According to r2SCAN+U, CrFeCuO₃ (P1̄, #2) has a magnetization M of 0.00 μB/atom.

At the r2SCAN level, Y₂Si₅ (P6̄2m, #189) shows a volume of 19.5 Å3/atom.

At the r2SCAN+U level, MnLiO₂ (I4₁/a, #88) shows a bulk modulus of 116 GPa.

At the r2SCAN level, LuMn4Si3 (Cmcm) shows a modulus of elasticity in shear of 82 GPa and a modulus of elasticity of 195 GPa.